Relaxed structures from a DFT study of these cases:
- a Ga vacancy with added 3 H near the interface of amorphous Al2O3 on β-Ga2O3(-201)
- a Ga vacancy near the interface of amorphous Al2O3 on β-Ga2O3(-201)

They can include metastable forms and reference structures, such as a clean host or a free molecule. Learned potentials proposed many of the starting structures, and made any amorphous part.

A periodic cell (Al48Ga59H3O162, charge +5, net moment 3 μB), relaxed in r2SCAN:
272
Lattice="10.5862 0 0 0.3246 10.5813 0 0 0 25.3893" pbc="T T T"
Al 0.453 9.915 0.007
Ga 5.961 8.661 0.128
Ga 3.674 6.64 0.184
Ga 9.878 2.229 0.331
Ga 7.812 0.122 0.4
Ga 1.693 4.202 0.453
O 3.377 4.842 0.8
O 5.436 6.925 0.773
O 7.604 9.05 1.025
O 0.979 2.637 1.077
O 6.202 4.003 1.149
O 0.404 5.487 1.057
O 8.395 6.112 1.125
O 4.763 9.927 1.079
O 9.582 0.445 1.158
O 6.657 1.413 1.242
O 3.881 1.886 1.218
O 2.607 7.671 1.248
O 10.487 8.466 1.27
O 1.847 10.405 1.282
O 8.803 3.358 1.373
Ga 4.345 3.736 2.048
Ga 6.449 5.856 1.982
Ga 8.696 7.983 2.147
Ga 3.213 9.247 2.117
Ga 2.088 1.565 2.199
Ga 1.039 7.155 2.183
Ga 5.076 0.755 2.372
Ga 7.273 2.868 2.448
Ga 9.38 4.916 2.427
Ga 10.852 10.074 2.596
O 2.774 3.176 3.131
O 4.946 5.274 3.118
O 7.131 7.313 3.138
O 9.9 6.678 3.217
O 3.329 0.344 3.265
O 5.519 2.475 3.295
O 7.681 4.595 3.336
O 2.057 6.02 3.402
O 4.275 8.173 3.398
O 1.499 8.793 3.369
O 9.28 9.39 3.439
O 0.648 1.03 3.472
O 10.51 3.913 3.544
O 6.443 10.229 3.502
O 8.319 1.745 3.591
Ga 3.775 6.473 3.877
Ga 1.66 4.332 3.988
Ga 5.987 8.495 3.951
Ga 7.808 0.057 4.071
Ga 10.023 2.231 4.066
Ga 3.229 0.438 5.098
Ga 5.421 2.562 5.121
Ga 9.785 6.828 5.059
Ga 7.606 4.702 5.162
Ga 1.407 8.893 5.191
O 4.897 0.916 5.747
O 9.282 5.18 5.742
O 7.074 3.045 5.773
O 3.67 6.567 5.829
O 0.85 7.242 5.754
O 3.071 9.385 5.768
O 7.712 0.189 5.93
O 2.12 1.631 5.949
O 9.908 2.355 5.936
O 4.277 3.761 5.861
O 1.527 4.436 5.868
O 5.861 8.641 5.864
O 6.467 5.875 5.965
O 8.651 7.963 5.959
O 10.838 10.106 5.957
Ga 2.717 3.192 6.819
Ga 4.87 5.318 6.789
Ga 0.545 1.077 6.912
Ga 8.164 1.958 6.891
Ga 10.332 4.066 6.899
Ga 1.947 6.184 6.897
Ga 7.071 7.431 6.909
Ga 4.097 8.3 6.923
Ga 9.26 9.54 6.895
Ga 6.278 10.372 6.868
O 9.367 0.75 7.903
O 0.971 2.851 7.929
O 3.193 4.918 7.858
O 5.283 7.047 7.932
O 7.445 9.14 7.919
O 6.67 1.275 7.991
O 8.738 3.502 8.002
O 0.435 5.547 7.962
O 2.526 7.722 7.996
O 4.748 9.841 8.005
O 1.566 0.07 8.237
O 10.257 8.516 8.214
O 3.77 2.242 8.302
O 5.818 4.245 8.326
O 8.089 6.382 8.276
Ga 9.838 6.781 8.512
Ga 3.275 0.488 8.742
Ga 1.386 8.97 8.733
Ga 5.574 2.442 8.756
Ga 7.584 4.693 8.791
Ga 3.729 4.344 9.48
Ga 9.127 1.023 9.691
Ga 7.21 9.371 9.725
Ga 0.813 3.009 9.751
Ga 5.189 7.141 9.753
O 8.875 9.941 10.241
O 0.222 1.378 10.384
O 2.464 3.466 10.449
O 6.847 7.671 10.401
O 10.107 4.107 10.54
O 4.643 5.547 10.496
O 10.355 6.882 10.481
H 0.53 7.524 10.508
O 3.068 0.533 10.645
O 7.906 2.111 10.552
O 5.21 2.774 10.614
O 4.054 8.35 10.637
O 1.053 9.11 10.622
O 6.105 10.571 10.577
O 7.476 4.93 10.704
H 3.661 7.732 11.303
Ga 1.305 0.256 11.54
Ga 9.893 9.14 11.497
Ga 8.548 3.546 11.592
Ga 6.423 1.48 11.651
Ga 3.491 2.362 11.711
Ga 10.62 5.447 11.674
Ga 4.644 9.963 11.65
Ga 5.671 4.521 11.795
Ga 7.698 6.652 11.782
O 8.564 8.227 12.477
O 1.936 1.762 12.621
H 2.731 8.649 12.643
O 10.665 10.377 12.633
O 4.71 1.131 12.705
O 6.905 3.281 12.723
O 4.105 3.914 12.687
O 1.308 4.695 12.735
O 1.115 7.287 12.697
O 7.548 0.429 12.792
O 9.69 2.657 12.845
O 9.095 5.569 12.758
O 6.26 6.069 12.802
O 5.711 8.9 12.842
O 2.854 9.602 12.831
O 3.481 6.903 12.861
Ga 9.189 0.986 13.41
Ga 0.841 3.001 13.368
Ga 2.995 5.225 13.378
Ga 7.388 9.354 13.444
O 0.452 7.955 13.475
Ga 5.092 7.318 13.571
Al 4.663 1.198 14.526
Al 6.877 3.397 14.549
Al 9.109 5.582 14.613
Al 2.747 9.735 14.682
O 6.293 1.761 14.929
O 8.536 3.94 15.024
O 4.448 10.156 14.991
O 1.253 0.359 15.158
O 9.068 1.052 15.226
O 0.841 3.106 15.221
O 5.651 4.547 15.189
O 2.853 5.013 15.172
O 10.766 5.92 15.181
O 3.532 2.316 15.32
O 7.96 6.74 15.303
O 7.284 9.526 15.276
O 5.3 7.418 15.394
O 2.226 8.294 15.496
Al 0.642 7.545 15.746
O 9.961 8.784 15.691
Al 6.392 6.083 15.919
Al 1.882 1.786 16.013
Al 4.067 3.909 16.05
Al 7.248 0.755 16.15
Al 1.269 4.728 16.196
Al 9.506 2.794 16.262
Al 5.505 9.114 16.258
Al 10.471 10.459 16.297
Al 8.345 8.366 16.487
O 7.848 2.379 16.988
O 5.648 0.247 17.061
O 0.062 1.542 17.12
O 10.378 4.169 17.193
O 8.671 10.341 17.311
O 2.591 4.154 17.351
O 6.823 5.282 17.412
O 1.208 7.058 17.374
O 6.709 8.194 17.398
O 3.987 9.216 17.4
Al 2.358 8.495 17.539
O 1.058 9.731 17.541
O 2.611 1.21 17.584
O 5.033 3.502 17.648
O 9.139 7.177 17.729
Al 4.111 0.308 17.954
Al 6.889 3.43 18.107
Al 1.064 0.709 18.334
Al 8.08 5.917 18.416
Al 3.739 4.128 18.691
Al 10.634 7.372 18.728
Al 7.703 0.516 18.858
Al 10.158 4.11 18.938
O 8.396 4.246 18.99
O 6.615 1.916 19.19
Al 6.623 8.29 19.18
O 2.257 8.094 19.441
O 4.111 5.583 19.616
O 10.636 5.758 19.58
O 4.358 0.498 19.701
O 0.478 2.89 19.835
O 7.445 6.812 19.777
O 4.953 8.367 19.757
O 7.589 9.63 19.774
O 9.156 0.865 19.861
O 10.279 8.625 19.919
O 1.052 0.251 19.975
O 3.451 2.967 19.987
Al 3.638 7.211 20.113
Al 5.184 2.108 20.317
Al 1.932 3.114 20.841
Al 4.411 9.742 20.812
O 5.796 3.743 20.942
Al 1.218 9.132 20.86
Al 10.558 1.335 21.015
Al 9.014 9.506 21.004
Al 4.981 5.299 21.333
Al 0.289 5.82 21.338
Al 7.935 6.456 21.452
O 1.627 4.677 21.686
O 2.881 9.457 21.735
O 9.214 5.223 21.845
O 4.05 6.867 21.788
O 0.923 7.363 21.924
O 10.553 10.242 21.901
O 5.392 1.495 21.986
O 1.544 1.85 21.965
O 8.635 7.986 21.974
O 6.353 6.222 22.102
O 5.517 9.332 22.11
O 9.454 2.205 22.211
O 8.124 10.569 22.282
O 4.252 4.389 22.736
Al 6.143 0.083 22.76
Al 5.592 3.151 22.78
Al 5.455 7.641 22.842
Al 8.866 3.735 22.912
Al 9.216 0.64 23.247
Al 2.629 4.752 23.187
O 7.179 3.71 23.49
Al 3.101 9.412 23.548
Al 1.737 1.713 23.702
Al 0.992 7.378 23.69
Al 8.611 8.229 23.744
O 6.897 7.94 23.997
O 3.059 0.529 24.079
O 2.051 3.396 24.155
O 2.188 6.144 24.185
O 9.891 7.003 24.205
O 4.247 8.15 24.178
O 1.511 8.962 24.216
O 0.218 1.014 24.33
O 5.266 2.42 24.408
O 9.767 4.11 24.393
O 9.39 9.703 24.383
O 6.217 10.495 24.508
O 8.253 1.649 24.643
Al 4.492 0.966 25.126
Al 6.821 2.871 25.141
Al 9.604 5.625 25.272

A periodic cell (Al48Ga59H3O162, charge +4), relaxed in r2SCAN:
272
Lattice="10.5862 0 0 0.3246 10.5813 0 0 0 25.3893" pbc="T T T"
Al 0.452 9.93 0.004
Ga 5.96 8.677 0.128
Ga 3.662 6.662 0.178
Ga 9.869 2.248 0.333
Ga 7.813 0.141 0.406
Ga 1.676 4.228 0.44
O 3.364 4.863 0.79
O 5.433 6.941 0.758
O 0.389 5.516 1.048
O 7.592 9.075 1.029
O 0.966 2.666 1.077
O 6.186 4.02 1.149
O 8.381 6.134 1.123
O 4.753 9.955 1.074
O 9.577 0.466 1.16
O 6.649 1.432 1.249
O 3.867 1.91 1.218
O 2.599 7.695 1.247
O 10.475 8.487 1.27
O 1.838 10.431 1.283
O 8.779 3.379 1.365
Ga 6.441 5.876 1.986
Ga 4.327 3.763 2.054
Ga 3.198 9.274 2.124
Ga 2.069 1.597 2.21
Ga 1.024 7.178 2.186
Ga 8.684 8.008 2.156
Ga 5.064 0.784 2.389
Ga 9.364 4.941 2.431
Ga 7.26 2.889 2.463
Ga 10.835 10.106 2.596
O 2.751 3.211 3.132
O 4.927 5.305 3.103
O 7.111 7.341 3.131
O 9.881 6.705 3.223
O 3.313 0.378 3.27
O 5.502 2.503 3.306
O 7.663 4.619 3.337
O 2.044 6.04 3.391
O 4.27 8.199 3.388
O 1.484 8.824 3.362
O 9.264 9.425 3.437
O 0.626 1.06 3.477
O 10.497 3.93 3.539
O 6.437 10.252 3.503
O 8.311 1.767 3.595
Ga 3.759 6.502 3.879
Ga 1.638 4.365 4.011
Ga 5.977 8.522 3.966
Ga 7.794 0.084 4.101
Ga 10.006 2.26 4.103
Ga 3.192 0.488 5.114
Ga 5.396 2.589 5.144
Ga 9.747 6.865 5.08
Ga 7.581 4.726 5.173
Ga 1.374 8.935 5.183
O 4.873 0.935 5.744
O 9.262 5.202 5.73
O 0.828 7.278 5.733
O 7.054 3.067 5.779
O 3.652 6.595 5.808
O 3.044 9.419 5.75
O 2.067 1.692 5.929
O 4.233 3.789 5.855
O 1.485 4.489 5.889
O 6.426 5.907 5.937
O 8.591 8.019 5.917
O 5.842 8.676 5.872
O 7.688 0.229 5.952
O 9.873 2.392 5.966
O 10.809 10.134 5.983
Ga 2.677 3.228 6.847
Ga 4.835 5.349 6.778
Ga 0.497 1.141 6.93
Ga 8.135 1.992 6.95
Ga 1.884 6.213 6.909
Ga 7.052 7.451 6.917
Ga 4.09 8.323 6.89
Ga 9.212 9.564 6.915
Ga 6.249 10.408 6.91
Ga 10.28 4.138 6.964
O 3.153 4.961 7.855
O 5.257 7.078 7.924
O 2.524 7.74 7.943
O 7.438 9.185 7.947
O 9.337 0.775 7.96
O 6.622 1.323 7.994
O 0.935 2.921 7.958
O 8.693 3.553 8.008
O 0.367 5.64 8.014
O 4.704 9.86 8.002
O 1.543 0.114 8.184
O 8.038 6.389 8.223
O 10.213 8.511 8.186
O 3.735 2.242 8.27
O 5.752 4.275 8.319
Ga 1.343 8.993 8.532
Ga 9.748 6.818 8.731
Ga 3.238 0.51 8.755
Ga 5.515 2.469 8.776
Ga 7.522 4.725 8.802
Ga 3.723 4.454 9.488
Ga 9.194 0.962 9.795
Ga 0.815 3.112 9.799
Ga 5.194 7.213 9.75
Ga 7.316 9.393 9.788
O 9.019 9.845 10.329
O 0.3 1.423 10.372
O 2.512 3.498 10.435
O 6.841 7.712 10.398
O 4.66 5.614 10.498
O 1.284 9.123 10.461
O 5.843 0.014 10.592
O 3.092 0.568 10.649
O 7.996 2.114 10.604
O 5.237 2.79 10.625
O 10.178 4.23 10.622
O 9.727 6.973 10.615
O 7.447 4.905 10.688
O 4.022 8.349 10.692
H 2.018 8.549 10.736
H 3.771 7.712 11.43
Ga 1.332 0.365 11.592
Ga 8.617 3.607 11.646
Ga 9.998 8.796 11.551
Ga 6.48 1.521 11.671
Ga 3.533 2.43 11.731
Ga 7.806 6.664 11.705
Ga 4.673 10.011 11.656
Ga 5.712 4.568 11.795
Ga 10.593 5.672 11.784
O 0.562 7.457 12.494
O 10.705 10.293 12.514
O 1.971 1.841 12.645
O 8.516 8.196 12.61
O 4.728 1.17 12.716
O 6.912 3.284 12.731
O 4.126 3.989 12.684
O 1.314 4.754 12.736
H 2.709 8.709 12.708
O 7.559 0.446 12.826
O 9.018 5.412 12.805
O 6.307 6.113 12.752
O 2.902 9.667 12.815
O 9.733 2.604 12.852
O 3.488 6.958 12.861
O 5.692 8.944 12.858
Ga 9.262 0.9 13.364
Ga 0.844 3.081 13.382
Ga 2.976 5.285 13.383
Ga 7.382 9.367 13.447
Ga 5.136 7.32 13.543
O 1.121 7.85 13.654
Al 4.673 1.208 14.534
Al 6.87 3.379 14.543
Al 9.079 5.519 14.636
Al 2.772 9.734 14.668
O 6.301 1.755 14.97
O 4.465 10.175 15.02
O 1.256 0.333 15.146
O 8.514 3.876 15.081
O 9.094 0.999 15.199
O 0.842 3.095 15.242
O 5.651 4.542 15.188
O 2.849 5.038 15.183
O 10.729 5.832 15.169
O 3.53 2.321 15.32
O 7.965 6.702 15.333
O 7.283 9.508 15.285
O 5.308 7.41 15.375
Al 0.739 7.49 15.511
O 2.348 8.322 15.584
O 10.012 8.72 15.64
Al 6.388 6.078 15.928
Al 1.876 1.768 16.009
Al 4.055 3.916 16.039
Al 7.285 0.697 16.13
Al 1.253 4.765 16.241
Al 9.538 2.738 16.263
Al 5.53 9.095 16.255
Al 10.484 10.399 16.274
Al 8.386 8.314 16.465
O 5.692 0.22 17.096
O 0.091 1.481 17.116
O 7.902 2.28 17.065
O 10.377 4.121 17.213
O 1.228 6.964 17.246
O 8.717 10.265 17.278
O 2.599 4.152 17.362
O 6.832 5.251 17.411
O 6.722 8.14 17.379
O 4.033 9.184 17.433
Al 2.397 8.422 17.454
O 1.062 9.647 17.543
O 2.623 1.162 17.567
O 5.04 3.488 17.643
O 9.162 7.163 17.739
Al 4.133 0.282 17.951
Al 6.902 3.413 18.096
Al 1.085 0.626 18.323
Al 8.085 5.917 18.407
Al 3.751 4.115 18.687
Al 10.715 7.356 18.654
Al 7.736 0.539 18.822
Al 10.145 4.097 18.943
O 8.389 4.247 19.007
O 6.599 1.927 19.2
Al 6.614 8.288 19.151
O 2.226 7.999 19.383
O 4.137 5.564 19.624
O 10.665 5.746 19.555
O 4.359 0.493 19.706
O 7.546 9.644 19.734
O 0.444 2.873 19.85
O 7.422 6.805 19.764
O 4.946 8.348 19.763
O 9.125 0.727 19.891
O 10.3 8.605 19.886
O 1.126 0.234 19.976
O 3.451 2.963 19.995
Al 3.63 7.189 20.094
Al 5.174 2.095 20.316
Al 1.914 3.093 20.829
Al 1.22 9.148 20.843
Al 4.408 9.731 20.797
Al 10.519 1.308 20.949
Al 9.018 9.602 20.91
O 5.793 3.736 20.963
Al 4.994 5.305 21.334
Al 0.298 5.822 21.307
Al 7.946 6.489 21.427
O 1.631 4.671 21.672
O 2.885 9.422 21.724
O 9.217 5.243 21.833
O 4.053 6.862 21.781
O 0.923 7.363 21.906
O 8.638 8.033 21.919
O 10.57 10.237 21.902
O 5.386 1.501 21.998
O 1.532 1.842 21.961
O 6.368 6.236 22.107
O 5.505 9.341 22.11
O 9.463 2.213 22.218
O 8.125 10.57 22.299
Al 6.142 0.086 22.752
Al 5.595 3.155 22.782
O 4.263 4.401 22.752
Al 5.453 7.652 22.83
Al 8.871 3.747 22.9
Al 9.232 0.651 23.234
Al 2.626 4.756 23.173
O 7.18 3.71 23.495
Al 3.095 9.415 23.534
Al 1.728 1.719 23.69
Al 0.98 7.388 23.671
Al 8.619 8.28 23.682
O 6.903 7.982 23.98
O 3.052 0.531 24.074
O 2.048 3.404 24.15
O 2.175 6.151 24.172
O 9.874 7.032 24.184
O 4.245 8.156 24.172
O 1.509 8.966 24.214
O 0.218 1.025 24.338
O 5.268 2.418 24.42
O 9.756 4.141 24.39
O 9.393 9.724 24.386
O 6.209 10.515 24.504
O 8.251 1.663 24.651
Al 4.472 0.963 25.14
Al 6.831 2.882 25.159
Al 9.588 5.661 25.263

A periodic cell (Al48Ga59H3O162, charge +5, net moment 1 μB), relaxed in r2SCAN:
272
Lattice="10.5862 0 0 0.3246 10.5813 0 0 0 25.3893" pbc="T T T"
Al 0.457 9.932 0.003
Ga 3.626 6.644 0.173
Ga 5.946 8.581 0.235
Ga 9.878 2.245 0.318
Ga 7.848 0.144 0.43
Ga 1.662 4.221 0.44
O 3.348 4.849 0.796
O 5.412 6.874 0.759
O 7.589 9.076 1.024
O 4.783 9.949 1.016
O 0.953 2.662 1.081
O 0.372 5.505 1.053
O 8.366 6.122 1.117
O 9.597 0.466 1.163
O 3.858 1.897 1.22
O 6.148 4 1.155
O 2.588 7.691 1.246
O 6.671 1.416 1.269
O 8.699 3.371 1.284
O 10.47 8.486 1.271
O 1.851 10.426 1.277
Ga 6.429 5.839 2.015
Ga 4.309 3.763 2.07
Ga 3.177 9.261 2.144
Ga 2.058 1.588 2.215
Ga 1.015 7.169 2.189
Ga 8.683 7.999 2.167
Ga 5.076 0.785 2.402
Ga 9.35 4.935 2.418
Ga 7.247 2.871 2.492
Ga 10.832 10.093 2.602
O 2.74 3.197 3.133
O 4.918 5.288 3.124
O 7.096 7.336 3.112
O 9.87 6.697 3.22
O 3.325 0.353 3.255
O 5.493 2.491 3.315
O 7.656 4.606 3.33
O 2.038 6.028 3.382
O 4.277 8.182 3.363
O 1.485 8.816 3.362
O 9.257 9.418 3.431
O 0.631 1.045 3.478
O 10.483 3.908 3.502
O 6.44 10.233 3.491
O 8.323 1.752 3.585
Ga 3.749 6.494 3.887
Ga 1.62 4.356 4.005
Ga 5.974 8.509 3.981
Ga 7.791 0.075 4.107
Ga 10.013 2.244 4.111
Ga 3.193 0.475 5.109
Ga 9.746 6.858 5.083
Ga 5.393 2.58 5.159
Ga 7.582 4.718 5.178
Ga 1.373 8.927 5.189
O 4.876 0.919 5.733
O 9.268 5.188 5.714
O 0.83 7.266 5.723
O 3.05 9.404 5.735
O 7.061 3.053 5.764
O 3.652 6.587 5.806
O 2.069 1.683 5.916
O 4.233 3.784 5.856
O 1.481 4.477 5.878
O 6.428 5.903 5.931
O 8.588 8.014 5.91
O 5.84 8.666 5.871
O 7.686 0.223 5.95
O 9.875 2.385 5.964
O 10.806 10.13 5.973
Ga 2.677 3.218 6.844
Ga 4.839 5.343 6.782
Ga 0.5 1.133 6.928
Ga 1.886 6.203 6.905
Ga 7.055 7.443 6.921
Ga 4.09 8.316 6.895
Ga 9.212 9.559 6.914
Ga 6.247 10.402 6.914
Ga 8.134 1.986 6.952
Ga 10.28 4.129 6.962
O 0.938 2.912 7.949
O 3.152 4.954 7.85
O 5.261 7.07 7.923
O 2.524 7.732 7.937
O 7.436 9.177 7.942
O 9.337 0.769 7.952
O 6.617 1.322 7.988
O 8.693 3.549 8.001
O 0.371 5.63 8.004
O 4.704 9.851 8
O 1.548 0.105 8.173
O 8.048 6.383 8.222
O 10.218 8.504 8.178
O 3.735 2.232 8.265
O 5.759 4.272 8.314
Ga 1.346 8.987 8.53
Ga 9.759 6.81 8.726
Ga 3.24 0.503 8.756
Ga 5.513 2.469 8.775
Ga 7.527 4.721 8.805
Ga 3.711 4.457 9.489
Ga 9.194 0.96 9.787
Ga 0.815 3.1 9.791
Ga 5.2 7.202 9.75
Ga 7.309 9.383 9.783
O 9.014 9.842 10.306
O 0.302 1.414 10.362
O 2.509 3.49 10.431
O 6.849 7.699 10.396
O 4.66 5.606 10.498
O 1.292 9.119 10.455
O 5.84 0.004 10.588
O 3.092 0.554 10.649
O 7.993 2.106 10.596
O 5.239 2.783 10.624
O 10.17 4.215 10.61
O 9.78 6.973 10.611
O 7.453 4.905 10.693
O 4.026 8.337 10.691
H 2.033 8.553 10.732
H 3.776 7.697 11.427
Ga 9.994 8.801 11.516
Ga 1.334 0.356 11.584
Ga 8.613 3.594 11.64
Ga 6.48 1.51 11.664
Ga 3.536 2.422 11.725
Ga 7.794 6.659 11.725
Ga 4.676 10.001 11.658
Ga 5.712 4.559 11.794
Ga 10.588 5.651 11.766
O 0.591 7.482 12.512
O 10.699 10.293 12.489
O 1.974 1.831 12.638
O 8.529 8.192 12.596
O 4.732 1.163 12.71
O 6.917 3.279 12.729
O 4.125 3.983 12.678
O 1.314 4.758 12.725
H 2.799 8.664 12.718
O 7.559 0.438 12.822
O 9.734 2.601 12.849
O 9.03 5.423 12.81
O 6.296 6.105 12.758
O 2.914 9.637 12.831
O 3.466 6.974 12.88
O 5.696 8.935 12.86
Ga 9.263 0.894 13.353
Ga 0.848 3.077 13.365
Ga 2.981 5.282 13.373
Ga 7.39 9.355 13.442
Ga 5.127 7.316 13.55
O 0.961 7.947 13.679
Al 4.686 1.21 14.523
Al 6.882 3.377 14.54
Al 9.098 5.518 14.645
Al 2.799 9.724 14.681
O 6.312 1.751 14.97
O 4.489 10.183 15.043
O 1.278 0.326 15.138
O 8.527 3.873 15.085
O 9.099 0.986 15.192
O 0.859 3.09 15.227
O 5.664 4.537 15.189
O 2.859 5.026 15.172
O 10.754 5.834 15.18
O 3.548 2.322 15.313
O 7.98 6.7 15.338
O 7.293 9.505 15.285
O 5.322 7.409 15.38
Al 0.745 7.483 15.575
O 2.362 8.298 15.573
O 10.024 8.713 15.652
Al 6.401 6.073 15.924
Al 1.898 1.765 15.985
Al 4.071 3.916 16.037
Al 7.316 0.69 16.1
Al 1.269 4.73 16.218
Al 9.541 2.736 16.269
Al 5.55 9.089 16.262
Al 10.505 10.392 16.266
Al 8.399 8.315 16.471
O 0.099 1.485 17.101
O 7.909 2.265 17.075
O 5.754 0.216 17.153
O 10.393 4.115 17.207
O 1.234 6.998 17.29
O 8.731 10.256 17.278
O 2.611 4.163 17.358
O 6.832 5.254 17.415
O 6.73 8.139 17.39
O 4.047 9.199 17.437
Al 2.405 8.444 17.457
O 1.085 9.666 17.529
O 2.646 1.18 17.558
O 5.047 3.491 17.653
O 9.157 7.161 17.75
Al 4.156 0.299 17.947
Al 6.914 3.417 18.097
Al 1.108 0.638 18.29
Al 8.075 5.924 18.418
Al 7.646 0.529 18.746
Al 3.76 4.147 18.682
Al 10.696 7.375 18.673
Al 10.156 4.117 18.935
O 8.399 4.256 19.004
O 6.609 1.948 19.225
Al 6.609 8.291 19.158
O 2.228 8.049 19.415
O 4.133 5.59 19.637
O 10.671 5.758 19.563
O 4.352 0.522 19.708
O 7.556 9.651 19.737
O 9.102 0.835 19.837
O 7.41 6.807 19.784
O 4.946 8.366 19.781
O 1.036 0.258 19.946
O 0.45 2.906 19.866
O 10.272 8.616 19.896
O 3.464 2.998 19.998
Al 3.623 7.21 20.107
Al 5.171 2.15 20.304
Al 1.928 3.121 20.828
Al 1.194 9.145 20.823
Al 4.372 9.755 20.783
Al 9.002 9.539 20.935
Al 10.545 1.353 20.974
O 5.814 3.794 20.976
Al 0.299 5.824 21.312
Al 4.992 5.34 21.36
Al 7.93 6.484 21.447
O 1.646 4.684 21.688
O 2.85 9.452 21.713
O 9.211 5.247 21.84
O 4.039 6.881 21.798
O 1.548 1.851 21.947
O 0.903 7.364 21.922
O 10.542 10.259 21.878
O 5.38 1.564 21.985
O 8.601 8.028 21.961
O 5.458 9.391 22.119
O 9.451 2.22 22.204
O 6.361 6.277 22.166
O 7.8 0.009 22.253
Al 6.141 0.135 22.662
Al 5.641 3.198 22.757
O 4.291 4.417 22.811
Al 5.42 7.697 22.842
Al 8.882 3.753 22.898
Al 9.222 0.655 23.221
Al 2.634 4.758 23.189
O 7.196 3.712 23.534
Al 3.069 9.41 23.521
Al 1.722 1.723 23.675
Al 0.956 7.384 23.679
Al 8.595 8.294 23.717
O 6.847 8.133 24.008
O 3.031 0.526 24.07
O 2.062 3.394 24.155
O 2.154 6.145 24.188
O 9.844 7.037 24.201
O 4.215 8.161 24.184
O 1.489 8.963 24.21
O 0.219 1.024 24.325
O 5.905 0.161 24.424
O 5.322 2.347 24.448
O 9.781 4.138 24.38
O 9.383 9.737 24.385
O 8.272 1.65 24.646
Al 4.397 0.912 25.182
Al 6.933 2.89 25.219
Al 9.58 5.651 25.262
